First-principles data

Calculations on atomic N adsorbed on α-cristobalite SiO2(101) with 4.9 Si-CH3 per nm² (coverage 0.61 per nm², reacted: CH3N (with CH3 from the surface, on Si)) with HSE06-D3//r²SCAN+rVV10 (remark: not checked against measurements; other products may be lower) yield a reactive chemisorption energy, gas-phase reference (negative = exothermic) of -3.75 eV.
Calculations on CoCp(CO)2 adsorbed on bare Rh(111) (coverage 1.01 per nm², reacted: split into CoC6H5O (on Rh) and CO (on Rh), 1 Co-C bond opened) with r²SCAN+rVV10 (remark: this method missed its lab check; other products may be lower) yield a reactive chemisorption energy, gas-phase reference (negative = exothermic) of -4.04 eV.
With r²SCAN+rVV10, we obtain for SiH2Cl2 adsorbate on a clean bixbyite In2O3(111) slab (coverage 0.56 per nm², reacted: split into SiH2Cl (on O) and Cl (on In), 1 Si-Cl bond opened) (remark: not checked against measurements; other products may be lower) a reactive chemisorption energy, gas-phase reference (negative = exothermic) of -3.11 eV.
With RPBE-D3//r²SCAN+rVV10, we obtain for BCl3 on bare beta-Si3N4(0001) (coverage 0.67 per nm², reacted: split into BCl2 (on N and Si) and Cl (on Si), 1 B-Cl bond opened) (remark: not checked against measurements; the surface is metastable, as it has a lower form; other products may be lower) a reactive chemisorption energy, gas-phase reference (negative = exothermic) of -3.86 eV.
Calculations on B2H6/Si(100)-p(2×2), clean surface with buckled dimers (coverage 0.85 per nm², reacted: 1 of its B on 1 Si, 1 of its H on 1 Si, rearranged, and in the adsorbate 1 B-H bond opened) with RPBE-D3//r²SCAN+rVV10 (remark: the same calculation in r2SCAN+rVV10 missed its lab check; other products may be lower) yield a reactive chemisorption energy, gas-phase reference (negative = exothermic) of -0.99 eV.
Calculations on Si2Cl6 adsorbed on bare Ge(100), with buckled dimers (p(2×2)) (coverage 0.78 per nm², reacted: split into Si2Cl5 (on Ge) and Cl (on Ge), 1 Si-Cl bond opened) with rev-vdW-DF2//r²SCAN+rVV10 (remark: the same calculation in r2SCAN+rVV10 missed its lab check; other products may be lower) yield a reactive chemisorption energy, gas-phase reference (negative = exothermic) of -1.71 eV.
With RPBE-D3//r²SCAN+rVV10, we obtain for ZnMe2 adsorbed on Si0.5Ge0.5(100)-(2×1), with one H on each dimer atom (coverage 0.82 per nm², reacted: split into ZnCH3 (on Ge) and CH3 (on Si), 1 Zn-C bond opened) (remark: not checked against measurements; one random arrangement of the alloy; other products may be lower) a reactive chemisorption energy, gas-phase reference (negative = exothermic) of -0.69 eV.
Calculations on CF2 on bare beta-Ga2O3(010) (coverage 0.73 per nm², reacted: split into CF (on Ga and O) and F (on Ga), 1 C-F bond opened) with HSE06-D3//r²SCAN+rVV10 (remark: not checked against measurements; the surface is metastable, as it has a lower form; other products may be lower) yield a reactive chemisorption energy, gas-phase reference (negative = exothermic) of -4.39 eV.